crystal  symmetry  case  functional  calculated energy band gap [eV]
monoclinic Th$_{2}$N$_{2}$BrCl  P2$_{1}$/m, No. 11  biaxially strained by +3% in the (001) plane, cell otherwise fixed  PBE0  4.68
orthorhombic ordered Sn$_{0.25}$Si$_{0.75}$O$_{2}$  Immm, No. 71  -  LDA+U  3.54
MnMoN2  P-6m2  on the lattice of WMoN2  WC  0.00
FeNbO2Se2  P2/m  spins alternating (100) planes  rev-vdW-DF2  0.00